Simulation summary

According to r²SCAN, the CuInTiS<sub>4</sub> (011) surface [#74] (In-terminated, with Cu beneath) has a work function φ of 5.00 eV. According to r²SCAN, the (001) surface of CuAuSe4 [P21/m] (ending in Se over Cu) has a surface energy γ of 0.25 J/m^2. At the r2SCAN with HSE06 band edges level, a Li-on-Mg substitution (LiMg) in Mg<sub>3</sub>Nb<sub>2</sub>O<sub>8</sub> [#64] (Wyck. 8e, frac. coords [0.25, 0.13, 0.25]) (remark: further charges may be stable) shows an emission FWHM at 300 K for electron capture in charge state 0 of 0.73 eV. At the r²SCAN level, the Sr<sub>2</sub>Ca<sub>2</sub>P<sub>2</sub>O (101) surface [#139] (Sr-terminated, with P beneath, from the bulk band edges) shows a valence band maximum below the vacuum level of 2.67 eV. According to r²SCAN, migration of the H interstitial in ordered zincblende SiGe (1+ charge state) has an energy barrier for migration in three dimensions of 0.63 eV. According to r²SCAN, the (103) surface of BaFe2As2 [I4/mmm] (ending in Fe over As) has a Δz of surface Fe (positive away from the slab center) of -0.38 angstrom. According to r²SCAN, the tetragonal barium titanium oxide (100) surface (BaO-terminated, with TiO<sub>2</sub> beneath, from the bulk band edges) has an E<sub>vac</sub> − E<sub>CBM</sub> of 0.65 eV. In experiments on BaTiO3 (P4mm), the electron affinity is 3.82 eV. At the r2SCAN with HSE06 band edges level, a N-on-Se substitution (NSe) in Ta<sub>2</sub>Pd<sub>3</sub>Se<sub>8</sub> [#55] (4g position, fractional coordinates 0.03, 0.84, 0, growth environment where the defect forms most readily) shows a formation energy for E<sub>F</sub> in the middle of the band gap of 2.35 eV.